## C6H15BrN3NaO3 (#159)
r2SCAN+rVV10 results
B/G: 1.91
vl: 4.53 km/s
sound velocity vT (shear mode): 2.51 km/s
mean acoustic wave velocity: 2.80 km/s
Debye temperature: 411 K
minimal lattice thermal conductivity (k_min): 1.3 W m-1 K-1

## Sr3IrSn3 (C2/m)
r2SCAN meta-GGA results
remark: metallic, and in good metals electrons carry most of the heat
B/G: 1.93
vl: 3.51 km/s
sound velocity vT (shear mode): 1.94 km/s
mean acoustic wave velocity: 2.17 km/s
Debye temperature: 207 K
minimal lattice thermal conductivity (k_min): 0.42 W m-1 K-1

## PdNi2Y3 (#123)
r2SCAN meta-GGA results
remark: metallic, and in good metals electrons carry most of the heat
B/G: 2.49
vl: 4.55 km/s
sound velocity vT (shear mode): 2.33 km/s
mean acoustic wave velocity: 2.61 km/s
Debye temperature: 286 K
minimal lattice thermal conductivity (k_min): 0.70 W m-1 K-1

## NaSnP (P63mc)
r2SCAN+rVV10 results
B/G: 1.56
vl: 4.18 km/s
sound velocity vT (shear mode): 2.46 km/s
mean acoustic wave velocity: 2.72 km/s
Debye temperature: 277 K
minimal lattice thermal conductivity (k_min): 0.59 W m-1 K-1

## AlCoMg14O16 (#47)
r2SCAN+U results
B/G: 1.33
vl: 9.40 km/s
sound velocity vT (shear mode): 5.76 km/s
mean acoustic wave velocity: 6.36 km/s
Debye temperature: 902 K
minimal lattice thermal conductivity (k_min): 2.6 W m-1 K-1

## cubic perovskite cesium tribromogermanate
r2SCAN+rVV10 results
B/G: 1.73
vl: 3.34 km/s
sound velocity vT (shear mode): 1.91 km/s
mean acoustic wave velocity: 2.12 km/s
Debye temperature: 197 K
minimal lattice thermal conductivity (k_min): 0.39 W m-1 K-1

## ScY7 (#225)
r2SCAN meta-GGA results
remark: metallic, and in good metals electrons carry most of the heat
B/G: 1.57
vl: 4.09 km/s
sound velocity vT (shear mode): 2.40 km/s
mean acoustic wave velocity: 2.66 km/s
Debye temperature: 247 K
minimal lattice thermal conductivity (k_min): 0.48 W m-1 K-1

## Sc2MnZnC (P4/mmm)
r2SCAN meta-GGA results
remark: metallic, and in good metals electrons carry most of the heat
B/G: 1.27
vl: 6.84 km/s
sound velocity vT (shear mode): 4.24 km/s
mean acoustic wave velocity: 4.67 km/s
Debye temperature: 553 K
minimal lattice thermal conductivity (k_min): 1.3 W m-1 K-1

## GaZrSbO6 (P42nm)
r2SCAN meta-GGA results
B/G: 2.07
vl: 7.54 km/s
sound velocity vT (shear mode): 4.09 km/s
mean acoustic wave velocity: 4.56 km/s
Debye temperature: 602 K
minimal lattice thermal conductivity (k_min): 1.7 W m-1 K-1

## CoZr5Sb3 (#193)
r2SCAN meta-GGA results
remark: metallic, and in good metals electrons carry most of the heat
B/G: 1.71
vl: 5.27 km/s
sound velocity vT (shear mode): 3.02 km/s
mean acoustic wave velocity: 3.35 km/s
Debye temperature: 364 K
minimal lattice thermal conductivity (k_min): 0.83 W m-1 K-1

## BaZn2B2O6 (#19)
r2SCAN meta-GGA results
B/G: 3.12
vl: 4.89 km/s
sound velocity vT (shear mode): 2.32 km/s
mean acoustic wave velocity: 2.61 km/s
Debye temperature: 333 K
minimal lattice thermal conductivity (k_min): 0.98 W m-1 K-1

## GaNi2Ti2 (#127)
r2SCAN meta-GGA results
remark: metallic, and in good metals electrons carry most of the heat
B/G: 2.22
vl: 6.18 km/s
sound velocity vT (shear mode): 3.28 km/s
mean acoustic wave velocity: 3.66 km/s
Debye temperature: 457 K
minimal lattice thermal conductivity (k_min): 1.2 W m-1 K-1